First-principles data

an In vacancy near the interface of Al2O3 on As-terminated In0.5Ga0.5As(001), 2.3 Å into the In0.5Ga0.5As from interface 2, the lower As-terminated (001) face of In0.5Ga0.5As against Al2O3, at a site bonded to 4 As | TASK (remark: one site in one model; one charge is only metastable; includes a wider rearrangement of the stack; the same calculation in HSE06 missed its lab check) | energy of the -2/-3 transition level relative to the valence-band edge of In0.5Ga0.5As 1.23 eV
an As vacancy near the interface of pseudomorphic In0.5Ga0.5As on InP(001), 0.8 Å into the In0.5Ga0.5As from interface 1 | r2SCAN meta-GGA (remark: one site in one model; one charge is only metastable; the same calculation in HSE06 missed its lab check) | energy of the +3/+2 transition level relative to the valence-band edge of In0.5Ga0.5As -0.31 eV | energy of the +3/+1 transition level relative to the valence-band edge of In0.5Ga0.5As -0.52 eV | energy of the +2/+1 transition level relative to the valence-band edge of In0.5Ga0.5As -0.73 eV | energy of the +1/0 transition level relative to the valence-band edge of In0.5Ga0.5As 0.45 eV | energy of the +1/-1 transition level relative to the valence-band edge of In0.5Ga0.5As 0.39 eV | energy of the 0/-1 transition level relative to the valence-band edge of In0.5Ga0.5As 0.34 eV